Simulation summary

Compound & Space group & System & Theory & Conduction-band effective mass [m_0] \\
\hline
ordered Ge0.5Si0.5ZrO4 & Cmm2 & fixed HfZr2SiO8 cell & GGA-PBE & 0.57 \\
Li2PNO2 & Cmc21 & +3% (010) biaxial strain & GGA-PBEsol & 0.58 \\